Computed values

Q: What does HSE06+MBD-FI give for ZrTe5 in Cmcm (scheme: MBD-FI, parts: layers)?
A: The exfoliation energy E_exf from HSE06 with the MBD-FI dispersion correction is 15.3 meV Å⁻².